First-principles data

wurtzite aluminum nitride [No. 186], (Ga_Al–Hf_Al) defect complex, charge 0, spin 1/2, about C1 symmetry, nucleus: Al with 4 N at 1.90 to 1.92 Å, 2.97 Å from the atom with the most spin
functional: r2SCAN on HSE06 geometries
remark: the isotropic part lacks core polarization
isotropic ²⁷Al HFCC: 11.5 MHz
b(²⁷Al) = (A∥ − A_iso)/2: 8.18 MHz